First-principles data

baddeleyite-type HfO2, In_Hf–Nb_Hf complex, charge +1, spin 1/2, about C1 symmetry, nucleus: Hf with 7 O at 2.04 to 2.20 Å, 2.14 Å from the atom with the most spin / DD-PBE0 on HSE06 geometries (remark: the isotropic part lacks core polarization) / ¹⁷⁷Hf Fermi contact hyperfine interaction: -18.1 MHz / axial part (A∥ − A_iso)/2 of the ¹⁷⁷Hf hyperfine tensor: -0.75 MHz